Relaxed structures from a DFT study of these cases:
- an O vacancy with added NH near the interface of nitrided SiO2 on the polar faces of 4H-SiC
- an O vacancy near the interface of nitrided SiO2 on the polar faces of 4H-SiC

They can include metastable forms and reference structures, such as a clean host or a free molecule. Learned potentials proposed many of the starting structures, and made any amorphous part.

A periodic cell (C83H4N14O61Si122, charge +1, net moment 1 μB), relaxed in r2SCAN:
284
Lattice="11.0972 0 0 -0.4268 11.089 0 -0.4669 -0.38 26.8402" pbc="T T T"
C 7.99 0.705 0.545
C 2.03 2.062 0.718
C 3.289 7.291 0.698
C 0.21 7.95 0.691
C 10.134 2.942 0.8
C 6.346 6.515 0.756
N 5.009 1.38 0.927
C 1.219 5.059 0.868
N 8.38 8.788 0.89
N 5.41 9.568 0.868
N 2.452 10.251 0.945
N 10.547 10.972 0.902
N 7.099 3.61 0.977
N 4.198 4.286 0.978
N 9.255 5.825 1.01
Si 7.108 10.01 1.249
Si 9.733 1.138 1.307
Si 5.032 7.854 1.275
Si 1.996 8.553 1.332
Si 10.05 9.291 1.297
Si 1.58 0.327 1.359
Si 6.685 1.905 1.35
Si 3.76 2.59 1.361
Si 0.768 3.333 1.427
Si 8.782 4.137 1.431
Si 5.846 4.779 1.437
Si 2.948 5.516 1.427
Si 8.054 7.077 1.403
Si 4.142 10.76 1.358
Si -0.154 6.25 1.467
C 9.689 1.136 3.217
C 6.714 1.858 3.245
C 4.998 7.772 3.196
C 1.995 8.498 3.233
C 10.13 9.241 3.217
C 7.135 10.03 3.184
C 4.145 10.735 3.249
C 1.581 0.381 3.254
C 3.715 2.593 3.263
C 0.75 3.335 3.299
C 8.837 4.089 3.302
C 5.86 4.829 3.308
C 2.885 5.563 3.298
C -0.115 6.287 3.321
C 7.986 7.057 3.282
Si 8.842 10.491 3.844
Si 6.281 0.14 3.869
Si 3.29 0.871 3.889
Si 0.304 1.607 3.886
Si 8.412 2.354 3.887
Si 5.428 3.089 3.897
Si 2.457 3.829 3.915
Si 10.552 4.561 3.924
Si 7.563 5.327 3.92
Si 4.585 6.064 3.902
Si 1.595 6.786 3.905
Si 9.696 7.538 3.905
Si 6.704 8.299 3.852
Si 3.715 9.006 3.854
Si 0.727 9.742 3.873
C 6.281 0.136 5.772
C 3.294 0.874 5.79
C 0.306 1.611 5.788
C 8.418 2.352 5.785
C 5.431 3.091 5.793
C 2.449 3.834 5.807
C 10.555 4.568 5.811
C 7.565 5.321 5.808
C 4.578 6.062 5.796
C 1.592 6.79 5.8
C 9.697 7.535 5.798
C 6.7 8.283 5.765
C 3.716 9.003 5.765
C 0.734 9.742 5.778
C 8.842 10.486 5.758
Si 1.589 0.377 6.402
Si 9.696 1.118 6.397
Si 6.711 1.856 6.399
Si 3.725 2.598 6.414
Si 0.74 3.336 6.415
Si 8.843 4.079 6.41
Si 5.853 4.824 6.407
Si 2.873 5.562 6.418
Si -0.117 6.3 6.414
Si 7.983 7.051 6.404
Si 4.998 7.784 6.404
Si 2.015 8.514 6.407
Si 10.123 9.261 6.4
Si 7.134 10 6.392
Si 4.148 10.726 6.394
C 1.594 0.378 8.301
C 9.701 1.12 8.293
C 6.711 1.858 8.289
C 3.726 2.6 8.31
C 0.741 3.338 8.311
C 8.841 4.082 8.299
C 5.848 4.825 8.296
C 2.868 5.558 8.314
C -0.118 6.302 8.306
C 7.983 7.05 8.299
C 4.996 7.777 8.302
C 2.014 8.511 8.308
C 10.125 9.264 8.296
C 7.134 9.998 8.293
C 4.149 10.722 8.293
Si -0.112 -0.105 8.925
Si 7.993 0.632 8.919
Si 5.006 1.357 8.912
Si 2.021 2.098 8.928
Si 10.124 2.848 8.909
Si 7.123 3.59 8.904
Si 4.149 4.33 8.937
Si 1.161 5.071 8.934
Si 9.268 5.816 8.915
Si 6.276 6.548 8.926
Si 3.292 7.279 8.944
Si 0.301 8.03 8.929
Si 8.418 8.776 8.922
Si 5.428 9.494 8.928
Si 2.445 10.231 8.931
C -0.102 -0.095 10.834
C 8 0.639 10.826
C 5.009 1.346 10.803
C 2.028 2.091 10.839
C 10.127 2.856 10.807
C 7.116 3.594 10.785
C 4.15 4.331 10.848
C 1.155 5.071 10.85
C 9.265 5.822 10.808
C 6.277 6.548 10.827
C 0.29 8.036 10.832
C 8.42 8.788 10.821
C 5.426 9.48 10.834
C 2.447 10.214 10.839
C 3.285 7.266 10.858
Si 9.714 1.139 11.429
Si 6.705 1.874 11.414
Si 3.753 2.587 11.419
Si 0.744 3.33 11.395
Si 8.817 4.09 11.374
Si 7.986 7.063 11.422
Si 7.127 10.002 11.443
Si 4.156 10.714 11.445
Si 1.614 0.353 11.464
Si 5.866 4.829 11.458
Si 2.86 5.546 11.49
Si -0.134 6.32 11.457
Si 4.994 7.753 11.482
Si 1.993 8.489 11.472
Si 10.12 9.284 11.46
C 8.78 4.095 13.225
C 6.7 1.883 13.284
C 3.778 2.574 13.295
C 0.67 3.394 13.301
C 7.984 7.089 13.292
C 7.112 10.018 13.332
C 4.154 10.698 13.341
C 1.646 0.334 13.403
C 9.736 1.155 13.355
C 5.886 4.847 13.382
C 2.843 5.513 13.449
C -0.163 6.346 13.369
C 4.973 7.73 13.409
C 1.976 8.455 13.361
C 10.111 9.332 13.375
Si 10.434 4.617 13.829
Si 6.268 0.165 13.94
Si 0.388 1.591 13.87
Si 8.404 2.399 13.895
Si 2.478 3.733 13.854
Si 7.619 5.373 13.907
Si 3.685 8.973 13.93
Si 3.364 0.869 13.98
Si 5.474 3.13 13.974
Si 9.653 7.628 13.954
Si 6.692 8.283 13.969
Si 8.792 10.537 13.954
Si 4.57 5.988 14.066
Si 1.538 6.726 14.097
Si 0.735 9.698 14.051
C 1.213 2.89 14.897
H 10.36 4.455 15.26
H 6.708 8.279 15.45
O 7.985 5.474 15.513
O 3.651 0.978 15.599
N 8.522 2.225 15.6
O 3.482 8.913 15.55
O 8.566 10.715 15.588
N 6.308 0.417 15.679
N 5.402 3.108 15.736
H 0.65 3.423 15.655
O 4.559 5.686 15.699
N 9.532 7.793 15.672
N 0.755 9.445 15.8
N 1.578 6.784 15.875
Si 7.931 0.727 16.222
Si 5.064 1.464 16.288
Si 2.131 8.428 16.315
Si 8.945 6.378 16.471
Si 5.023 4.5 16.739
Si -0.613 8.829 16.701
O 10.271 5.534 16.957
Si 0.58 6.314 17.26
O 6.128 5.175 17.715
O 8.087 6.923 17.694
O 0.071 7.785 17.749
O 7.866 0.787 17.797
O 3.915 3.922 17.809
O 2.623 8.398 17.834
O 9.768 9.759 17.808
O 4.894 1.516 17.897
Si 6.823 6.387 18.537
O 1.192 5.711 18.647
Si 3.983 2.586 18.749
O 5.84 7.654 18.754
O 0.223 0.714 18.87
O 2.494 1.999 18.939
Si 9.99 10.496 19.234
Si 7.588 0.353 19.319
O 2.009 10.432 19.28
Si 2.435 8.874 19.363
O 5.978 10.333 19.379
Si 1.694 0.759 19.56
Si 5.473 8.838 19.804
O 8.54 10.793 19.809
O 7.462 5.835 19.901
O 7.41 1.73 20.14
O 10.149 6.23 20.13
Si 0.688 6.398 20.071
O 1.407 7.87 20.12
O 3.885 8.832 20.059
O 4.609 2.794 20.211
O -0.379 9.827 20.557
Si 8.806 5.531 20.752
O 8.914 3.902 20.859
O 1.452 0.854 21.171
O 6.186 8.437 21.189
Si 7.906 2.718 21.34
O 1.205 5.66 21.414
Si 5.113 2.619 21.739
Si 0.211 10.682 21.832
O 6.53 3.397 21.884
O 5.433 1.081 22.16
O 8.558 6.15 22.213
O 7.581 10.427 22.168
O 8.632 1.846 22.5
Si 6.594 9.209 22.535
O 3.969 3.13 22.744
O 10.518 0.07 22.757
O 1.249 9.905 22.806
Si 8.96 0.337 22.999
Si 1.298 5.788 23.019
O 5.305 9.82 23.285
Si 5.271 0.252 23.544
Si 7.725 6.614 23.497
O 2.358 6.925 23.453
O 7.34 8.17 23.476
O 1.824 4.377 23.574
O 6.392 5.709 23.663
O -0.1 6.142 23.736
O 3.707 0.237 23.867
Si 3.183 3.663 24.043
Si 2.032 10.36 24.16
O 8.618 0.021 24.568
O 4.596 7.32 24.718
O 6.132 0.89 24.784
O 4.202 4.678 24.785
Si 5.299 5.859 24.834
O 8.631 6.524 24.812
Si 2.999 7.531 24.799
O 2.58 9.066 24.935
O 1.501 0.129 25.133
O 2.655 2.53 25.072
Si 10.125 6.054 25.097
O -0.051 2.16 25.208
O 8.271 2.377 25.352
Si 7.598 0.877 25.509
O 9.993 4.472 25.466
Si 1.425 1.653 25.679
Si 9.739 2.915 25.819
O 2.521 6.707 26.124
O -0.292 7.15 26.123
O 6.139 5.851 26.21
H 0.796 4.685 26.618

A periodic cell (C83H4N14O61Si122, charge +1, net moment 1 μB), relaxed in r2SCAN:
284
Lattice="11.0972 0 0 -0.4268 11.089 0 -0.4669 -0.38 26.8402" pbc="T T T"
C 7.991 0.699 0.541
C 2.032 2.056 0.709
C 6.346 6.511 0.746
C 3.291 7.283 0.683
C 0.215 7.944 0.675
C 10.135 2.936 0.79
N 5.011 1.375 0.92
C 1.222 5.054 0.859
N 8.381 8.784 0.882
N 5.412 9.565 0.861
N 2.456 10.248 0.938
N 10.549 10.969 0.893
N 7.101 3.605 0.967
N 4.199 4.281 0.969
N 9.256 5.821 1.002
Si 7.11 10.007 1.243
Si 9.734 1.134 1.298
Si 6.687 1.899 1.342
Si 5.034 7.852 1.268
Si 2 8.551 1.321
Si 10.053 9.288 1.283
Si 1.583 0.323 1.35
Si 3.762 2.585 1.351
Si 0.77 3.328 1.415
Si 8.783 4.132 1.42
Si 5.848 4.773 1.427
Si 2.95 5.51 1.418
Si 8.056 7.074 1.393
Si 4.146 10.757 1.351
Si -0.152 6.245 1.455
C 1.585 0.376 3.244
C 9.691 1.131 3.207
C 6.716 1.854 3.237
C 5 7.77 3.189
C 2 8.494 3.221
C 10.133 9.236 3.203
C 7.136 10.026 3.179
C 4.149 10.732 3.243
C 3.719 2.589 3.253
C 0.752 3.332 3.286
C 8.838 4.086 3.292
C 5.862 4.826 3.296
C 2.889 5.561 3.289
C -0.113 6.285 3.31
C 7.986 7.055 3.272
Si 6.705 8.297 3.85
Si 8.843 10.486 3.836
Si 6.283 0.139 3.869
Si 3.293 0.868 3.883
Si 0.306 1.604 3.876
Si 8.413 2.352 3.88
Si 5.432 3.088 3.89
Si 2.46 3.827 3.904
Si 10.553 4.559 3.913
Si 7.563 5.327 3.912
Si 4.589 6.061 3.896
Si 1.597 6.785 3.898
Si 9.696 7.537 3.896
Si 3.717 9.006 3.854
Si 0.727 9.739 3.865
C 8.844 10.478 5.746
C 6.284 0.136 5.774
C 3.298 0.871 5.781
C 0.308 1.605 5.771
C 8.42 2.349 5.777
C 5.44 3.092 5.782
C 2.456 3.832 5.791
C 10.557 4.567 5.795
C 7.565 5.323 5.796
C 4.588 6.062 5.786
C 1.596 6.789 5.792
C 9.696 7.535 5.786
C 6.702 8.281 5.762
C 3.719 9.002 5.766
C 0.735 9.734 5.766
Si 1.591 0.368 6.391
Si 9.699 1.107 6.385
Si 6.716 1.857 6.408
Si 3.737 2.598 6.404
Si 0.746 3.332 6.4
Si 8.843 4.081 6.398
Si 5.861 4.821 6.413
Si 2.886 5.561 6.407
Si -0.118 6.301 6.402
Si 7.987 7.047 6.409
Si 5.004 7.781 6.409
Si 2.017 8.51 6.414
Si 10.126 9.255 6.403
Si 7.137 9.995 6.397
Si 4.151 10.726 6.404
C 1.591 0.366 8.275
C 9.697 1.105 8.267
C 6.713 1.864 8.3
C 3.741 2.605 8.286
C 0.744 3.338 8.283
C 8.835 4.091 8.274
C 5.856 4.823 8.304
C 2.886 5.564 8.289
C -0.125 6.311 8.281
C 7.988 7.047 8.304
C 5 7.779 8.304
C 2.014 8.513 8.315
C 10.127 9.262 8.299
C 7.134 9.996 8.294
C 4.147 10.729 8.305
Si -0.108 -0.105 8.933
Si 7.995 0.629 8.931
Si 5.007 1.365 8.938
Si 2.045 2.079 8.886
Si 10.103 2.837 8.863
Si 7.141 3.593 8.932
Si 4.155 4.327 8.946
Si 1.174 5.096 8.887
Si 9.278 5.807 8.928
Si 6.282 6.547 8.941
Si 0.302 8.022 8.949
Si 8.421 8.772 8.937
Si 5.429 9.494 8.944
Si 3.298 7.279 8.954
Si 2.44 10.236 8.953
C 2.054 2.071 10.748
C 10.093 2.84 10.712
C 1.172 5.112 10.749
C -0.102 -0.091 10.838
C 7.994 0.637 10.827
C 5 1.37 10.832
C 7.146 3.602 10.826
C 9.28 5.81 10.826
C 6.282 6.55 10.838
C 8.422 8.785 10.83
C 5.42 9.488 10.844
C 4.154 4.333 10.854
C 3.287 7.275 10.861
C 0.287 8.023 10.857
C 2.43 10.235 10.864
Si 0.736 3.342 11.155
Si 9.712 1.151 11.444
Si 6.707 1.88 11.45
Si 8.872 4.076 11.435
Si 7.996 7.055 11.441
Si 1.594 0.402 11.511
Si 3.711 2.607 11.47
Si 5.871 4.828 11.484
Si 2.85 5.547 11.496
Si -0.116 6.285 11.492
Si 4.991 7.758 11.5
Si 1.989 8.503 11.494
Si 10.124 9.288 11.482
Si 7.123 10.006 11.459
Si 4.146 10.733 11.47
C 0.746 3.33 12.878
C 9.731 1.175 13.34
C 6.699 1.89 13.314
C 8.916 4.069 13.34
C 8.007 7.066 13.305
C 7.116 10.013 13.341
C 3.7 2.617 13.376
C 5.915 4.836 13.397
C 2.833 5.509 13.43
C -0.117 6.26 13.444
C 4.976 7.727 13.42
C 1.976 8.492 13.376
C 10.12 9.319 13.388
C 4.147 10.718 13.357
C 1.599 0.422 13.497
Si 0.361 1.847 13.914
Si 8.428 2.385 13.945
Si 2.221 3.743 13.901
Si -0.363 4.393 13.906
Si 7.674 5.341 13.924
Si 3.69 8.991 13.941
Si 6.267 0.168 13.962
Si 3.341 0.894 14.018
Si 5.435 3.13 14.002
Si 9.684 7.593 13.965
Si 6.705 8.272 13.98
Si 8.807 10.56 13.953
Si 4.558 5.967 14.066
Si 1.575 6.741 14.094
Si 0.724 9.75 14.083
C 0.745 3.312 15.202
O 7.973 5.441 15.543
H 6.718 8.262 15.46
O 3.645 0.974 15.639
O 3.492 8.948 15.562
O 8.549 10.733 15.581
N 6.31 0.403 15.702
N 8.489 2.256 15.66
O 4.552 5.677 15.703
N 9.508 7.788 15.674
N 5.392 3.103 15.762
N 0.742 9.435 15.827
N 1.639 6.803 15.869
Si 7.938 0.741 16.243
H 8.205 3.069 16.192
Si 5.068 1.458 16.308
H 0.726 3.287 16.29
Si 2.141 8.445 16.312
Si 8.993 6.336 16.442
Si 5.009 4.494 16.745
O 10.361 5.453 16.703
Si -0.618 8.788 16.711
Si 0.617 6.26 17.188
O 6.14 5.161 17.71
O 0.033 7.689 17.728
O 7.88 0.796 17.822
O 3.916 3.927 17.839
O 8.217 6.781 17.755
O 2.599 8.426 17.837
O 9.76 9.699 17.836
O 4.911 1.516 17.921
Si 6.878 6.339 18.538
O 1.166 5.652 18.606
O 5.951 7.654 18.721
O 0.285 0.645 18.846
Si 4 2.586 18.769
O 2.521 1.984 18.987
Si 10.015 10.463 19.237
Si 7.614 0.346 19.339
Si 2.467 8.846 19.38
O 6.015 10.312 19.401
O 2.085 10.417 19.391
Si 1.726 0.733 19.591
O 9.009 -0.272 19.828
Si 5.526 8.802 19.789
O 7.449 5.779 19.932
Si 0.687 6.361 20.031
O 3.936 8.742 20.029
O 10.148 6.195 20.117
O 1.423 7.826 20.097
O 7.421 1.717 20.168
O 4.644 2.811 20.224
O -0.362 9.789 20.563
Si 8.813 5.506 20.764
O 8.936 3.88 20.895
O 1.416 0.851 21.191
O 6.219 8.398 21.186
Si 7.928 2.695 21.37
O 1.204 5.633 21.388
Si 5.134 2.608 21.749
Si 0.213 10.651 21.838
O 6.556 3.369 21.93
O 5.432 1.06 22.153
O 8.573 6.152 22.216
O 7.575 10.412 22.173
O 8.665 1.817 22.518
Si 6.595 9.186 22.531
O 10.522 0.002 22.782
O 3.985 3.113 22.752
O 1.27 9.884 22.802
Si 8.97 0.302 23.009
Si 1.303 5.771 22.991
O 5.295 9.795 23.266
O 2.357 6.912 23.436
Si 5.275 0.229 23.534
Si 7.732 6.607 23.497
O 7.339 8.161 23.491
O 1.834 4.366 23.558
O 6.401 5.697 23.66
O -0.091 6.124 23.723
O 3.715 0.222 23.877
Si 3.189 3.653 24.038
Si 2.038 10.345 24.159
O 8.624 -0.006 24.58
O 4.595 7.308 24.703
O 6.139 0.864 24.774
O 4.206 4.669 24.784
Si 5.302 5.85 24.823
O 8.641 6.514 24.812
Si 2.998 7.515 24.782
O 2.577 9.048 24.938
O 1.505 0.116 25.128
O 2.655 2.524 25.069
Si 10.135 6.041 25.083
O -0.051 2.145 25.2
O 8.272 2.362 25.344
Si 7.601 0.86 25.504
O 9.998 4.46 25.458
Si 1.427 1.642 25.669
Si 9.739 2.902 25.807
O 2.528 6.69 26.114
O -0.279 7.14 26.11
O 6.141 5.852 26.203
H 0.8 4.679 26.609

A periodic cell (C83H4N14O61Si122, charge +1, net moment 1 μB), relaxed in r2SCAN:
284
Lattice="11.0972 0 0 -0.4268 11.089 0 -0.4669 -0.38 26.8402" pbc="T T T"
C 7.982 0.705 0.547
C 2.024 2.062 0.714
C 3.284 7.29 0.691
C 0.207 7.95 0.681
C 10.127 2.941 0.796
C 6.339 6.518 0.752
N 5.003 1.382 0.924
C 1.214 5.06 0.865
N 8.372 8.79 0.887
N 5.403 9.571 0.866
N 2.447 10.254 0.943
N 10.541 10.974 0.899
N 7.093 3.612 0.972
N 4.191 4.288 0.974
N 9.249 5.827 1.006
Si 7.101 10.012 1.249
Si 9.726 1.139 1.305
Si 6.679 1.907 1.347
Si 5.025 7.856 1.273
Si 1.992 8.554 1.325
Si 10.044 9.292 1.289
Si 1.574 0.329 1.357
Si 3.754 2.592 1.358
Si 0.762 3.334 1.422
Si 8.776 4.139 1.426
Si 5.84 4.781 1.433
Si 2.943 5.518 1.423
Si 8.048 7.079 1.398
Si 4.136 10.763 1.356
Si -0.16 6.253 1.461
C 9.681 1.139 3.215
C 6.707 1.862 3.243
C 4.991 7.778 3.195
C 1.99 8.502 3.228
C 10.123 9.244 3.209
C 7.127 10.034 3.184
C 4.139 10.739 3.248
C 1.575 0.384 3.251
C 3.709 2.597 3.259
C 0.743 3.339 3.294
C 8.83 4.093 3.298
C 5.853 4.833 3.303
C 2.88 5.568 3.295
C -0.121 6.292 3.317
C 7.978 7.061 3.278
Si 8.835 10.493 3.84
Si 6.274 0.145 3.87
Si 3.284 0.875 3.886
Si 0.297 1.61 3.882
Si 8.405 2.359 3.884
Si 5.422 3.095 3.894
Si 2.45 3.834 3.909
Si 10.545 4.566 3.918
Si 7.555 5.333 3.916
Si 4.58 6.069 3.899
Si 1.589 6.792 3.901
Si 9.689 7.543 3.899
Si 6.697 8.303 3.851
Si 3.708 9.011 3.854
Si 0.72 9.745 3.868
C 6.273 0.145 5.777
C 3.287 0.881 5.787
C 0.297 1.616 5.781
C 8.409 2.359 5.784
C 5.426 3.1 5.789
C 2.443 3.842 5.8
C 10.547 4.576 5.804
C 7.556 5.33 5.803
C 4.575 6.07 5.793
C 1.585 6.799 5.797
C 9.688 7.544 5.793
C 6.692 8.29 5.765
C 3.708 9.011 5.768
C 0.725 9.747 5.773
C 8.834 10.49 5.754
Si 1.579 0.381 6.394
Si 9.687 1.121 6.389
Si 6.703 1.867 6.403
Si 3.721 2.607 6.407
Si 0.733 3.343 6.405
Si 8.832 4.09 6.402
Si 5.848 4.832 6.409
Si 2.87 5.571 6.41
Si -0.128 6.311 6.405
Si 7.976 7.058 6.405
Si 4.992 7.793 6.404
Si 2.006 8.523 6.408
Si 10.115 9.267 6.4
Si 7.125 10.006 6.393
Si 4.139 10.736 6.399
C 1.582 0.382 8.289
C 9.688 1.121 8.282
C 6.701 1.872 8.299
C 3.723 2.612 8.298
C 0.733 3.348 8.298
C 8.829 4.096 8.287
C 5.844 4.833 8.304
C 2.869 5.572 8.302
C -0.131 6.317 8.293
C 7.977 7.057 8.305
C 4.99 7.789 8.303
C 2.003 8.524 8.313
C 10.116 9.272 8.301
C 7.124 10.005 8.295
C 4.137 10.737 8.304
Si -0.12 -0.095 8.924
Si 7.98 0.64 8.919
Si 4.994 1.375 8.924
Si 2.022 2.099 8.9
Si 10.101 2.853 8.878
Si 7.125 3.603 8.919
Si 4.142 4.339 8.936
Si 1.157 5.096 8.901
Si 9.263 5.821 8.918
Si 6.268 6.559 8.931
Si 3.286 7.294 8.941
Si 0.291 8.036 8.936
Si 8.408 8.785 8.927
Si 5.417 9.506 8.934
Si 2.429 10.247 8.94
C -0.114 -0.084 10.841
C 7.98 0.647 10.824
C 4.989 1.375 10.826
C 2.026 2.096 10.791
C 10.1 2.856 10.753
C 7.129 3.61 10.817
C 1.156 5.102 10.79
C 9.266 5.823 10.824
C 6.269 6.56 10.834
C 8.41 8.796 10.827
C 5.411 9.498 10.843
C 4.144 4.342 10.852
C 3.277 7.29 10.854
C 0.279 8.038 10.85
C 2.424 10.241 10.859
Si 0.727 3.349 11.246
Si 9.693 1.15 11.416
Si 6.694 1.887 11.427
Si 3.715 2.611 11.444
Si 8.847 4.09 11.407
Si 7.982 7.067 11.427
Si 7.114 10.012 11.447
Si 1.591 0.394 11.486
Si 5.862 4.839 11.467
Si 2.852 5.568 11.467
Si -0.13 6.308 11.467
Si 4.984 7.768 11.487
Si 1.983 8.51 11.48
Si 10.111 9.292 11.468
Si 4.139 10.738 11.456
C 0.735 3.341 13.032
C 9.702 1.166 13.329
C 6.677 1.897 13.299
C 8.867 4.077 13.316
C 7.987 7.08 13.295
C 7.102 10.023 13.34
C 3.714 2.613 13.362
C 5.898 4.847 13.387
C 2.838 5.547 13.408
C -0.134 6.302 13.426
C 4.964 7.742 13.417
C 1.966 8.495 13.369
C 10.106 9.329 13.382
C 4.134 10.728 13.351
C 1.603 0.402 13.488
Si 2.363 3.802 13.835
Si 6.254 0.174 13.95
Si 0.314 1.699 13.86
Si 8.388 2.383 13.924
Si 10.596 4.52 13.852
Si 7.639 5.361 13.917
Si 3.68 9 13.937
Si 3.341 0.894 14.017
Si 5.446 3.142 13.997
Si 9.653 7.615 13.962
Si 6.69 8.282 13.975
Si 8.786 10.544 13.954
Si 4.566 5.99 14.062
Si 1.569 6.758 14.091
Si 0.712 9.73 14.081
C 0.716 3.345 14.717
O 7.953 5.461 15.524
H 6.706 8.273 15.456
O 3.638 0.997 15.635
N 8.455 2.224 15.632
O 3.476 8.969 15.558
O 8.571 10.72 15.592
N 6.294 0.406 15.691
O 4.543 5.669 15.693
N 9.487 7.787 15.67
N 5.409 3.106 15.754
N 0.723 9.429 15.824
N 1.649 6.806 15.859
Si 7.917 0.704 16.24
Si 5.065 1.467 16.309
Si 2.131 8.453 16.312
Si 8.998 6.313 16.427
O 10.389 5.441 16.614
Si 5.021 4.498 16.746
Si -0.637 8.776 16.714
Si 0.622 6.246 17.171
O 6.135 5.18 17.706
O 0.023 7.667 17.71
O 7.863 0.733 17.815
O 3.923 3.918 17.827
O 8.264 6.728 17.77
O 2.583 8.444 17.834
O 4.916 1.516 17.919
H 9.716 3.095 17.922
O 9.74 9.668 17.851
Si 6.907 6.327 18.545
H 10.012 3.099 18.602
O 1.155 5.64 18.594
O 6.013 7.668 18.717
O 0.332 0.589 18.814
Si 4.006 2.585 18.773
O 2.534 1.97 18.994
Si 10.029 10.447 19.242
Si 7.627 0.346 19.354
Si 2.485 8.832 19.391
O 6.033 10.306 19.443
O 2.135 10.409 19.445
Si 1.747 0.715 19.6
O 9.039 -0.236 19.838
Si 5.554 8.786 19.802
O 7.451 5.754 19.941
Si 0.686 6.348 20.029
O 3.962 8.691 20.01
O 10.148 6.187 20.119
O 1.43 7.81 20.086
O 7.43 1.73 20.16
O 4.652 2.821 20.222
O -0.355 9.772 20.569
Si 8.815 5.505 20.782
O 8.945 3.884 20.945
O 1.394 0.852 21.188
O 6.225 8.37 21.205
Si 7.928 2.693 21.382
O 1.205 5.627 21.388
Si 5.132 2.61 21.753
Si 0.209 10.644 21.845
O 6.554 3.368 21.936
O 5.428 1.061 22.15
O 8.567 6.185 22.217
O 7.575 10.396 22.172
O 8.655 1.8 22.523
Si 6.59 9.177 22.544
O 3.977 3.112 22.749
O 10.515 -0.012 22.787
O 1.273 9.887 22.804
Si 8.963 0.288 23.016
Si 1.297 5.77 22.995
O 5.285 9.797 23.258
O 2.345 6.917 23.438
Si 5.27 0.232 23.534
Si 7.727 6.612 23.51
O 7.325 8.165 23.522
O 1.831 4.366 23.558
O 6.401 5.694 23.664
O -0.099 6.119 23.722
O 3.711 0.228 23.876
Si 3.185 3.652 24.041
Si 2.038 10.348 24.165
O 8.614 -0.016 24.584
O 4.589 7.305 24.69
O 6.137 0.863 24.771
O 4.205 4.665 24.782
Si 5.298 5.85 24.826
O 8.638 6.51 24.82
Si 2.993 7.515 24.785
O 2.58 9.051 24.938
O 1.502 0.118 25.131
O 2.649 2.523 25.07
Si 10.134 6.04 25.09
O -0.057 2.143 25.204
O 8.27 2.357 25.345
Si 7.596 0.858 25.51
O 9.995 4.458 25.461
Si 1.421 1.644 25.676
Si 9.735 2.902 25.814
O 2.527 6.693 26.116
O -0.283 7.14 26.114
O 6.133 5.858 26.206
H 0.793 4.685 26.615
